First-principles data

Formula & Space group & System & experiment & Method & Remark & Result \\
\hline
Sr3V2O8 (strontium orthovanadate) & C2, #5 & biaxial ε∥ = +1.6%, (001) plane & - & SOGGA11 & doubtful & hole effective mass mh* harmonically averaged over directions 3.042 m₀ \\
SbN2F5 & Immm, #71 & - & - & rev-vdW-DF2 & doubtful & hole effective mass mh* harmonically averaged over directions 5.601 m₀ \\
MgPb3Se2Te2 & Cmmm & - & - & BEEF-vdW & - & hole effective mass mh* harmonically averaged over directions 0.149 m₀; optical transition energy (median) 2.592 eV \\
BaSeP2O8 & C2/m & - & - & DFT (r2SCAN) & doubtful & hole effective mass mh* harmonically averaged over directions 2.586 m₀ \\
PtSrH4 & Immm, #71 & [001]–[100] shear strain: +3.38% & - & DFT (r2SCAN) & - & hole effective mass mh* harmonically averaged over directions 0.490 m₀; E(ε) − E(0) 0.583 meV/atom; shear stress component 0.449 GPa \\
Al2In3B3P8 & P222, #16 & (010) plane strained biaxially by +2%, remaining dimensions unchanged & - & DFT (LDA) & - & hole effective mass mh* harmonically averaged over directions 0.241 m₀ \\
SnTi2Ca2O8 & C2/m, #12 & under uniaxial strain of -1.5% in the [001] direction & - & DFT (LDA) & doubtful & hole effective mass mh* harmonically averaged over directions 2.839 m₀ \\
Pt2HfSe6 & C2/m, #12 & - & - & OFR2 & - & hole effective mass mh* harmonically averaged over directions 0.687 m₀ \\
YAlGeO5 & Pbam & +3% biaxial strain in the (010) plane & - & DFT (PBEsol) & doubtful & hole effective mass mh* harmonically averaged over directions 1.483 m₀ \\
IrCaNaH6 & P4/nmm, #129 & biaxial ε∥ = +0.8%, (001) plane & - & hybrid DFT (HSE06) & doubtful & hole effective mass mh* harmonically averaged over directions 3.431 m₀ \\
C3H6WN2O6 & P2_1/m, #11 & - & - & rVV10 & doubtful & hole effective mass mh* harmonically averaged over directions 6.204 m₀ \\
C18H16Cl2N4O2S2 & P-1, #2 & - & - & rVV10 & doubtful & hole effective mass mh* harmonically averaged over directions 8.307 m₀ \\
CaSrBa2P2O & Cmme, #67 & - & - & AM05 & - & hole effective mass mh* harmonically averaged over directions 0.268 m₀; relative energy vs. Immm ordering -7.635 meV/atom \\
RbCdCO3H & P-6m2, #187 & - & - & vdW-DF-cx & doubtful & hole effective mass mh* harmonically averaged over directions 4.000 m₀ \\
4H-zinc sulfide & - & [0001]–[1-100] shear strain: +5.4% & unstrained ZnS (phase not stated): hole mass = 0.58 m_e & optB88-vdW & - & hole effective mass mh* harmonically averaged over directions 0.421 m₀; E(ε) − E(0) 4.699 meV/atom; shear stress component 1.427 GPa \\
AuPb2O2I & R-3m, #166 & - & - & DFT (PBEsol) & - & hole effective mass mh* harmonically averaged over directions 0.919 m₀; G_VRH 8.20 GPa; E_VRH 23.42 GPa; elastic constant C11 65.72 GPa; elastic constant C12 43.39 GPa \\